| Compound | Symmetry | Case | Theory | Remark | Result |
|---|---|---|---|---|---|
| initially clean m-HfO2(-111) after O → 2 Br exchange at 3.1 O sites per nm² | - | reaction O(surface) + Br2(g) → 2 Br(surface) + 1/2 O2(g), surface area of 1.31 nm² per cell | HSE06//r2SCAN+rVV10 | not checked against measurements | integral reaction energy at this coverage, averaged from zero coverage 0.11 eV |
| amorphous InGaZnO4 quenched at 270 K/ps | - | In atom (neighbours O at 2.05, 2.16, 2.20, 2.21, 2.28 and 2.30 Å; nearest metal Zn at 2.73 Å; 4.7 Å from the defect) at an O vacancy (charge +1; the missing O was bonded to 1 In, 1 Ga and 2 Zn; nearest metals Ga at 1.7 Å, In at 2.4 Å, Zn at 2.4 Å, Zn at 2.9 Å and Zn at 3.4 Å) | LAK on r2SCAN geometries | a learned potential made the glass; the structure isn't a minimum in HSE06; this form is never the stable one in HSE06 | s-projected atomic spin population (PAW sphere) 0.001 electrons; on-site p spin magnetisation within the PAW radius 0.001 electrons; d component of the site-projected spin magnetisation (PAW sphere) 0.001 electrons |
| 2H-WSe2 | P63/mmc | Ta on W's site, 2H polytype, at the measured lattice, charge -1, atom: W with 6 Se at 2.52 to 2.53 Å, 3.3 Å from the defect | HSE06 ΔSCF on r2SCAN geometries | such values missed their lab check, which had only other elements | W 4f binding energy shift with respect to the pristine bulk -0.47 eV |
| quartz (SiO2) | P3_221, trigonal | pair made of substitutional boron on the silicon site and substitutional phosphorus on the silicon site (B_Si–P_Si), charge 0, C1 symmetry, local vibrational mode: the 3rd highest of 6, mainly a stretch of O-P | RPBE at r2SCAN's lattice | its lab check passed, but had no case like this | harmonic wavenumber ν̃ 1258 1/cm |
| YPd5Al2 | I4/mmm, tetragonal | after r2SCAN structural relaxation | r2SCAN + Boltzmann transport with a constant mean free path | this method missed its lab check; the mean Hall coefficient's sign depends on the scattering that is assumed; the bands' parts of the mean Hall coefficient nearly cancel, so unequal scattering could change even its sign; so anisotropic that a polycrystal's value can lie far from the mean | ordinary Hall coefficient R0 at 295 K in a weak field parallel to a (negative for electron-like carriers) 0.072 ×10⁻¹⁰ m³/C; ordinary Hall coefficient R0 in the low-field limit (T = 295 K, H ∥ c, negative for electrons) 2.17 ×10⁻¹⁰ m³/C; ordinary Hall effect (OHE) coefficient averaged over orientations at 295 K (weak field, negative for electrons) 0.771 ×10⁻¹⁰ m³/C |
| gaseous SiCl3(dmae) | - | name: trichloro(2-dimethylaminoethoxy)silane | binary-encounter-Bethe (BEB) theory on Hartree-Fock orbitals with an ωB97M-V threshold | not checked against measurements | rate coefficient for ionization by electron impact (Maxwell–Boltzmann distribution, k_BT_e = 2 eV) 4.2e-16 m³/s; rate coefficient for ionization by electron impact (Maxwell–Boltzmann distribution, k_BT_e = 3 eV) 3.7e-15 m³/s; rate coefficient for ionization by electron impact (Maxwell–Boltzmann distribution, k_BT_e = 5 eV) 2.7e-14 m³/s; rate coefficient for ionization by electron impact (Maxwell–Boltzmann distribution, k_BT_e = 10 eV) 1.5e-13 m³/s |
| near-interface Si dangling bond with two C and one N back-bonds at nitrided SiO2 on 4H-SiC(11-20) | - | 0.6 Å into the 4H-SiC from interface 1, total charge 0, reaction: Si-H + NH3 → Si-NH2 + H2 | HISS | one path at one site in one model; not checked against measurements | ΔEIS relative to a lone neutral passivated DB and NH3 gas 0.84 eV; final-state energy EFS measured from the neutral passivated site and gas-phase NH3 at infinite separation 0.22 eV |
| Σ73 (981)[-111] symmetric tilt grain boundary in bcc W | - | - | DFT-PBEsol | not checked against measurements | work of separation, W_sep 5.50 J/m^2 |